First-principles data

Formula  Space group  System  Theory  Remark  Energy of substitution [eV]
Cu2LuLaO2Se2  P4mm  Cl at the O position (Cl_O), sublattice concentration 1/8  PBEsol  -  4.75
AlB2P3  P63mc  Si at the B position (Si_B) (site 2 of 2), sublattice concentration 1/16  PET-MAD-S 1.6 (machine-learned potential)  -  0.27
Hf4C2SbTe  P-6m2  Si at the Sb position (Si_Sb), sublattice concentration 1/4  r2SCAN  -  0.44
Au2Cu13  P-1  Pd substituting for Au, 1 in 4  SevenNet-l3i5 (machine-learned potential)  -  -0.37
Cu2ZnSnS4  I-42m  Ta substituting for Zn, 1 in 4  PBEsol  -  1.02
TaW3S4Se4  Pmm2  As substituting for Se (next to 3 W), 1 in 8  r2SCAN+D3(BJ)  -  1.65
AlGa3Sb4  P-4m2  Cd at the Ga position (Cd_Ga) (site 1 of 2), sublattice concentration 1/12  PBEsol  -  0.61
D022 TaAl3  I4/mmm  Pt substituting for Al (site 2 of 2), 1 in 27  WC  doubtful: it includes the strain energy of another functional's geometry  -0.94
Sr5BiAs2  Fmmm  Si substituting for As, 1 in 8  HSE06  -  2.32
ZnMgSSe  Cm  Al at the Zn position (Al_Zn) (site 1 of 3), sublattice concentration 1/9  r2SCAN+rVV10  doubtful  1.19
Ti5Se8  C2/m  S substituting for Se (site 3 of 3), 1 in 16  HSE06  -  -0.36
UY6O12  R-3  N at the O position (N_O) (4-fold site), sublattice concentration 1/24  HSE06  doubtful: it includes the strain energy of another functional's geometry  5.84
Sn6AgAu2Pd3  C2/m  Cd at the Sn position (Cd_Sn) (next to 2 Ag, 1 Au and 3 Pd), sublattice concentration 1/18  HSE06  -  0.19
BaLa2PdO5  P4/mbm  Fe substituting for Pd, 1 in 4  SCAN+rVV10  doubtful: it includes the strain energy of another functional's geometry  -0.81
ZrNi2Ge3  I4/mmm  As substituting for Ge (5-fold site), 1 in 12  HSE06  -  -0.59
Al2In4N3P3  Cm  Se at the P position (Se_P) (next to 2 Al and 2 In), sublattice concentration 1/9  optPBE-vdW  doubtful: it includes the strain energy of another functional's geometry  -0.71